First-principles data

Task: estimate the rVV10 result for a freestanding sheet of Ti$_{2}$ZrMoSe$_{8}$ (space group C2/m) (layer number N = 1).
Answer: workfunction 5.40 eV